LDA predicts that SnLiSr (P-6m2, no. 187) has a volume of 26.2 Å³ per atom. TPSS predicts that Mg6MnAs2 (P-62m) (+0.75% uniaxial strain along [0001]) has a volume of 20.2 Å³ per atom. PBEsol predicts that In3Mn2 (P4/m, no. 83) (remark: not the ground state) has a transverse speed of sound in a polycrystal of 1.974 km/s and an elastic Debye temperature of 251.1 K. r2SCAN gives LuYN2 (P-3m1, no. 164) a theoretical smallest direct gap of 0.973 eV. PBEsol gives TaAsSe (P4/nmm, no. 129) a density of states within about 0.2 eV of the Fermi level of 0.714 states/eV per atom. OFR2 predicts that Ga4N2PSb (R3m) (on the lattice of Al4N2PSb) has a theoretical band gap of 0.00 eV. PET-OMat-S (machine-learned potential) predicts that URuSb2 (P4/nmm) (remark: without LO-TO splitting) has a highest zone-center phonon of 193 cm⁻¹. rVV10 predicts that C6H14N2Te10 (P-1, no. 2) (-0.8% strain applied along the [100] axis) has a lattice constant a of 5.958 Å, a lattice constant b of 9.308 Å, a lattice constant c of 11.34 Å, a density of 4.047 g/cm³, a mean distance to the nearest neighbour of 1.529 Å and a shortest distance from H to its first shell of neighbours of 1.101 Å.